Simulation summary

DFT-PBEsol gives Li5CuO4 [C2/m] an effective mass of electrons of 1.14 m_0.
DFT (LDA) gives Al3AsP2 [#9] (remark: doubtful) an effective mass of electrons of 0.31 m_0.
r2SCAN+D3(BJ)-ATM gives an isolated sheet of PdSe6I2 [#2] (1-layer slab) an effective mass of electrons of 1.08 m_0.
DFT (LDA) gives Li2CdSiTe4 [I-42m] (remark: doubtful) an effective mass of electrons of 0.15 m_0.
DFT-r2SCAN predicts that MgAg2SnTeSe3 [#8] has an effective mass of electrons of 0.09 m_0.
SCAN+rVV10 predicts that YInGaN3 (yttrium indium gallium nitride) [#4] has an effective mass of electrons of 0.33 m_0.
DFT-PBEsol gives BaSn2O3 (barium tin oxide) [#63] an effective mass of electrons of 0.19 m_0.
DFT-r2SCAN gives NaCu3ZrTeSeS2 [#8] an effective mass of electrons of 0.48 m_0.
DFT-PBEsol predicts that ordered AlP0.4As0.2Sb0.4 [#160] (remark: doubtful: the gap is so narrow that the bands may be inverted) has an effective mass of electrons of 0.34 m_0.
DFT-HSE06 gives Rb2PdH4 (rubidium palladium hydride) [#139] an effective mass of electrons of 0.88 m_0.
DFT-PBEsol gives Sc2Zr2O7 (scandium zirconium oxide) [#12] an effective mass of electrons of 0.87 m_0.
EV93 predicts that BeIn2GeN4 [#121] has an effective mass of electrons of 0.16 m_0.
DFT (LDA) predicts that a sheet of ZnTe [R-3m] (2 layers) has an effective mass of electrons of 0.10 m_0.
DFT-HSE06 gives ordered Mg0.5Hg0.5GaAlS3Se [#1] an effective mass of electrons of 0.23 m_0.
mBEEF predicts that ordered GeSe0.5Te0.5 [#26] has an effective mass of electrons of 0.25 m_0.
PBEsol+D3(BJ) gives ordered Cs0.5K0.25Rb0.25Mg0.5Cd0.5Sb [#42] (remark: doubtful: the gap is so narrow that the bands may be inverted) an effective mass of electrons of 0.16 m_0.
DFT-HSE06 predicts that BaAuBiSe3 (barium gold bismuth selenide) [#11] has an effective mass of electrons of 0.29 m_0.
r2SCAN+D3(BJ) gives NaH2I [#11] an effective mass of electrons of 0.54 m_0.
rMS-RPBEl predicts that ordered SrS0.2Se0.8 [#139] (remark: doubtful) has an effective mass of electrons of 0.40 m_0.
DFT-PBEsol gives YNbN2O [#46] an effective mass of electrons of 0.44 m_0.
N12 predicts that ordered Mg0.125Hg0.125Zn0.75Se0.125S0.125Te0.75 [#8] has an effective mass of electrons of 0.11 m_0.
DFT-r2SCAN gives Pb3S2Se [Immm] (remark: doubtful) an effective mass of electrons of 0.17 m_0.
HISS gives NaMg2InSe4 (sodium magnesium indium selenide) [#121] an effective mass of electrons of 0.23 m_0.
DFT-r2SCAN predicts that BeZnS2 (beryllium zinc sulfide) [#122] has an effective mass of electrons of 0.39 m_0.